crystal; symmetry; system; method; remark; result
LiNbO3-type MgTiO3; R3c; Bi substituting for Ti, 1 in 8; DFT-r2SCAN; -; substitutional energy 8.03 eV
Sc2Mo2C3 (001) surface; C2/m, No. 12; 5.2 Å film; DFT-r2SCAN; -; "⟨dNN⟩ 2.094 Å; separation of the film's two opposite outermost atomic planes 3.235 Å; minimum distance between any two atoms 1.965 Å"
Pb2FeTaO6 (100) surface; I4/m, No. 87; 8.4 Å film; rMS-RPBEl; not the ground state; largest single-site spin moment (m_max) 4.100 Bohr magnetons
KInSbH; R3m, No. 160; -; PET-OMat-S+D3(BJ) (machine-learned potential); -; volume per atom 28.4 Å³ per atom
La3NOS2; C2/m; (110) surface, 7.8 Å film; DFT-r2SCAN; -; γ_surf 1.09 J/m²
Ti2Fe3As2; R3m, No. 160; -; vdW-DF2; -; E_form -0.34 eV per atom
Ti4VFe5; P4/mmm; (110) surface, 8.2 Å film; DFT-PBEsol; -; net magnetic moment μ 0.00 μ_B/atom
NpCu2Ge2 (100) surface; I4/mmm, No. 139; 4.0 Å film; PBEsol+SOC; -; "density of states within about 0.2 eV of the Fermi energy 1.369 states/eV per atom; largest single-site spin moment (m_max) 3.550 Bohr magnetons; maximum absolute local orbital moment 3.788 Bohr magnetons"
ScInGa2N4; C2/m, No. 12; neutral N monovacancy (next to 3 Ga, 1 In and 2 Sc), 32-atom cell, from the pure elements; DFT-r2SCAN; -; E_form 3.19 eV
Ca4In3; R-3; (11-20) surface, 14.5 Å film; DFT (LDA); -; density of states within about 0.2 eV of the Fermi energy 0.805 states/eV per atom
Ge3Pb5; Fmm2; -; DFT-HSE06; -; density of states within about 0.4 eV of the Fermi energy 0.200 states/eV per atom
HfTiSe2Te2; Cm, No. 8; ultrathin sheet, 3 layers; r2SCAN+rVV10; -; work function φ 5.12 eV
Mg2AuSn; P4/mmm, No. 123; -; PET-OMat-S (machine-learned potential); -; bulk modulus 53 GPa
Ti2GaN (10-10) surface; P6_3/mmc, No. 194; 10.3 Å film; DFT-HSE06; -; density of states within about 0.2 eV of the Fermi energy 0.562 states/eV per atom
MgB4; Pnma; Lu substituting for Mg, 1 in 8; DFT-r2SCAN; -; substitutional energy -0.62 eV
SnTe2 (0001) surface; P-3m1, No. 164; 22.8 Å film; HISS; -; calculated band gap Eg 0.00 eV